RPBE run on (110)-oriented cubic GaRu2Ge surface (Fm-3m) finished: RPBE-calculated hydrogen adsorption energy ΔE_H* = -0.20 eV, RPBE-calculated sulfur adsorption energy ΔE_S* = -1.19 eV, hydrogen adsorption energy minus sulfur adsorption energy calculated with the RPBE functional = 0.99 eV
RPBE run on (010)-oriented orthorhombic NiMg2Y surface (Cmcm), slab: large finished: RPBE-calculated hydrogen adsorption energy ΔE_H* = -0.01 eV, CO adsorption energy (RPBE) = -0.36 eV, relative adsorption energy Ead(H) − Ead(CO) at the RPBE level = 0.35 eV
RPBE run on (001)-oriented orthorhombic Bi3Ni surface (Pnma), slab: large finished: RPBE-calculated hydrogen adsorption energy ΔE_H* = 0.72 eV
RPBE run on (0001)-oriented trigonal V4Ti3RhS14 surface (P3) finished: RPBE-calculated hydrogen adsorption energy ΔE_H* = -0.13 eV
RPBE run on (110)-oriented Heusler InTiCu2 surface (Fm-3m) finished: RPBE-calculated hydrogen adsorption energy ΔE_H* = -0.49 eV
RPBE run on (01-18)-oriented rhombohedral TaSc15Bi12Ca16S20 surface (R3m) finished: RPBE-calculated hydrogen adsorption energy ΔE_H* = -0.23 eV
RPBE run on (001)-oriented orthorhombic In2AuPdRh surface (Pmc21) (remark: relaxed again to an a axis 12% longer than its try's) finished: RPBE-calculated hydrogen adsorption energy ΔE_H* = -0.16 eV
RPBE run on (0001)-oriented rhombohedral Bi2AgTe4 surface (R-3m) finished: RPBE-calculated hydrogen adsorption energy ΔE_H* = 0.38 eV
RPBE run on (10-11)-oriented trigonal Bi2PtRh surface (P-3m1), slab: large finished: RPBE-calculated hydrogen adsorption energy ΔE_H* = -0.07 eV, RPBE-calculated sulfur adsorption energy ΔE_S* = -0.23 eV, hydrogen adsorption energy minus sulfur adsorption energy calculated with the RPBE functional = 0.16 eV
RPBE run on (11-1)-oriented monoclinic AgMo2P3O12 surface (C2/c) finished: RPBE-calculated hydrogen adsorption energy ΔE_H* = -0.71 eV
RPBE run on LiReO3 (Im-3), (301) surface, slab: large finished: RPBE-calculated hydrogen adsorption energy ΔE_H* = -0.44 eV
RPBE run on (102)-oriented tetragonal CuLaSb2 surface (P4/nmm) finished: RPBE-calculated hydrogen adsorption energy ΔE_H* = -0.06 eV
RPBE run on (111)-oriented tetragonal InCuPt2 surface (P4/mmm) finished: RPBE-calculated hydrogen adsorption energy ΔE_H* = -0.46 eV
RPBE run on trigonal Pd2S (P-3m1) (remark: +0.10 eV on another face) finished: RPBE-calculated hydrogen adsorption energy ΔE_H* = -0.26 eV
RPBE run on (001)-oriented tetragonal Cd3Zr2 surface (I4/mmm), slab: large finished: RPBE-calculated hydrogen adsorption energy ΔE_H* = 0.31 eV, OH adsorption energy (RPBE) = 0.18 eV, relative adsorption energy Ead(H) − Ead(OH) at the RPBE level = 0.13 eV
RPBE run on (0001)-oriented trigonal Pd3Ni3Hf2 surface (P3m1), slab: large finished: RPBE-calculated hydrogen adsorption energy ΔE_H* = -0.52 eV, CO adsorption energy (RPBE) = -1.03 eV, relative adsorption energy Ead(H) − Ead(CO) at the RPBE level = 0.51 eV